First-principles data

formula & case & theory & shortest non-bonded adsorbate C to surface H distance [Å] & largest C-O bond length change, adsorbed minus free molecule [Å] \\
\hline
CO adsorbed on hydroxylated α-Al2O3(0001), with 15.3 bridging OH per nm² & coverage 0.73 per nm², intact & r2SCAN+rVV10 & 2.39 & 0.002 \\